Compound  Space group  System  Method  Remark  Defect–dislocation binding energy for q = 0, positive for attraction [eV]  Defect–dislocation binding energy for q = +1, positive for attraction [eV]  Defect–dislocation binding energy for q = -1, positive for attraction [eV]
carbon  Fd-3m  Lomer edge dislocation with an C interstitial, Burgers vector 1/2⟨110⟩, line along ⟨110⟩, glide plane (001), core structure: 5/7 ring, one defect per 10.1 Å of line  HSE06 on r2SCAN geometries  the same calculation in r2SCAN missed its lab check in Si; the crystal between the cell's cores is strongly sheared  6.23  5.71  7.39